Simulation summary

transition-state theory on optB88-vdW//r2SCAN+rVV10 gives the reaction BuNH2 → C4H10N* + H* (by N-H scission, opening one of the surface's Si-N bonds; BuNH2 = butylamine) on amorphous Si₃N₄, surface groups: 4.3 NH₂/nm² + 4.3 NH/nm² (1.16 nm² cell, gas at 10 Pa) (remark: r2SCAN+rVV10 missed its lab check on sticking probabilities; its edge-sharing tetrahedra may be unusually reactive; one patch of a glass that a learned potential made; the slab has a lower form; with estimated vibrations) a log10 of the rate constant from the adsorbed state in s⁻¹ at 250 °C of -1.3. transition-state theory on rev-vdW-DF2//r2SCAN+rVV10 predicts that the reaction [C2H3O2]* + MoCp2H2 → H* + [C2H3O2]MoH(C5H5)2* (MoCp2H2 = bis(cyclopentadienyl)dihydridomolybdenum) at a full inhibitor layer of acetic acid (bound by AcOH → C2H3O2* + ½ H2; 7.4 per nm²) on clean tungsten (110) surface (1.48 nm² cell, gas at 10 Pa) (remark: not checked against measurements; from a constrained structure, not a true saddle; with estimated vibrations) has a log10 of the rate constant from the adsorbed state in s⁻¹ at 250 °C of -75.4. transition-state theory on optB88-vdW//r2SCAN+rVV10 predicts that the reaction [C6H4N3]* + Ru(tmm)(CO)3 → [C6H4N3]Ru(tmm)(CO)2* + CO (Ru(tmm)(CO)3 = tricarbonyl(trimethylenemethane)ruthenium) at a full inhibitor layer of benzotriazole (bound by benzotriazole + OH* → C6H4N3* + H2O; 2.1 per nm²), less one molecule per cell, on amorphous SiO2 with 4.1 OH per nm² (1.45 nm² cell, gas at 10 Pa) (remark: not checked against measurements; a lower path may exist; an unconfirmed saddle; one patch of a glass that a learned potential made; the reference layer relaxed to a lower form; the slab has a lower form; with estimated vibrations) has a log10 of the rate constant from the adsorbed state in s⁻¹ at 250 °C of -6.6. transition-state theory on HSE06-D3(BJ)//r2SCAN+rVV10 predicts that the reaction O-H* + Hf(NMe2)4 → O-Hf(NMe2)3* + HNMe2 (Hf(NMe2)4 = tetrakis(dimethylamido)hafnium) at a full inhibitor layer of acetylacetone (enol) (bound by Hacac + OH* → C5H7O2* + H2O; 3.3 per nm²) on a-HfO₂ slab with 6.7 surface OH per nm² (1.19 nm² cell, gas at 10 Pa) (remark: not checked against measurements; a surface atom is drawn up, over an unknown barrier; from a constrained structure, not a true saddle; one patch of a glass that a learned potential made; the top may be a constrained point on the way into the layer; the true top may be higher; with estimated vibrations) has a log10 of the rate constant from the adsorbed state in s⁻¹ at 250 °C of -12.7.